First-principles data

With SevenNet-0 (machine-learned potential), we obtain for SrCuBr4 (I4/mcm) a modulus of rigidity (Hill average) of 6.14 GPa, a polycrystalline Young's modulus (Hill) of 17.06 GPa, an elastic constant C11 of 36.79 GPa, an elastic constant C12 of 20.32 GPa, an elastic constant C13 of 17.46 GPa and an elastic constant C33 of 48.60 GPa. With PET-MAD-S 1.6+D3(BJ) (machine-learned potential), we obtain for In5Ga3Se7S (P3m1) a modulus of rigidity (Hill average) of 17.03 GPa, a polycrystalline Young's modulus (Hill) of 43.22 GPa, an elastic constant C11 of 79.22 GPa, an elastic constant C12 of 25.20 GPa, an elastic constant C13 of 11.48 GPa and an elastic constant C33 of 42.91 GPa. Calculations on In₃AlAs₂Sb₂ (Pmm2, No. 25) with r²SCAN yield a modulus of rigidity (Hill average) of 27.68 GPa, a polycrystalline Young's modulus (Hill) of 70.79 GPa, a Poisson's ratio (Hill) of 0.279, a theoretical Vickers hardness (H_v, empirical model) of 4.180 GPa and a longitudinal acoustic velocity (polycrystalline average) of 4.145 km s⁻¹. With GGA-PBEsol, we obtain for MoCd₆ (Fm3̄m, No. 225) a modulus of rigidity (Hill average) of 40.10 GPa, a polycrystalline Young's modulus (Hill) of 104.2 GPa, an elastic constant C11 of 119.9 GPa, an elastic constant C12 of 69.89 GPa, an elastic constant C44 of 55.05 GPa and a Poisson's ratio (Hill) of 0.299.